Calculated properties

one-shot HSE06 on r²SCAN+rVV10 orbitals and geometries gives a free-standing (001) film of 6 cation layers cut from polar orthorhombic (Pca21) Hf0.5Zr0.5O2 (polar axis c, Hf and Zr in alternate planes, with 1 HF taken up on each face per 26 Å² cell, faces named by its polarization as cut) (remark: not checked against measurements; the film left that phase as it relaxed, and what it became depends on the search; rough, as the bare film leaves this phase) a reaction energy per HF taken up by the bare film (negative if exothermic) of -2.180 eV. one-shot HSE06 on r²SCAN+rVV10 orbitals and geometries predicts that a free-standing (101) film of 8 cation layers cut from polar orthorhombic (Pca21) HfO2 (polar axis c, with 3 × (O added as a peroxide) on each face per 36 Å² cell) (remark: not checked against measurements; includes the effect of the field from its faces' net charge; the bare film is only metastable) has a ΔE per O added as peroxide (from bare film + O₂, ΔE < 0 favourable) of 0.432 eV.